r2SCAN+rVV10 predicts that the reaction Si-O + NH3 → Si-NH2 + H-O of one molecule with one Si-O bond in amorphous SiO2 of low density (at one 1.63 Å bond picked for a low transition state, with the attacked Si bonded to 4 O, and the leaving O to 2 Si at an angle of 125° to the bond) (remark: the glass is a bond-switching model) has a zero-point energy correction to the pre-reaction complex energy (relative to the free gas and the empty glass) of 0.15 eV, a ZPE correction to the barrier measured from the separated reactants (free gas and empty glass) of 0.03 eV and a ZPE correction to ΔE_rxn (relative to the separated gas molecule and glass) of 0.09 eV.